* a-In-Sn-O (In:Sn = 9:1) containing an H_i defect, q = +1, hydroxyl, r(O–Sn) = 2.09 Å, r(O–In) = 2.47 Å, r(H···O) = 2.53 Å for the next-nearest O: r2SCAN (remark: a learned potential made the glass; this method's wavenumbers just missed their lab check) O-H stretching mode frequency (harmonic) 3658 1/cm, O–H bond length 0.972 Å, H Bader charge 0.59 e
* H_i in a melt-quenched a-InGaZnO4 model, dT/dt = -3 K/ps during the quench, in charge state +1, bonded as H–O(Zn)2(In) with O–Zn 1.97, 2.05 Å and O–In 2.23 Å, next O 1.77 Å from H: r2SCAN (remark: a learned potential made the glass; this method's wavenumbers just missed their lab check) O-H stretching mode frequency (harmonic) 3271 1/cm, O–H bond length 0.988 Å, H Bader charge 0.59 e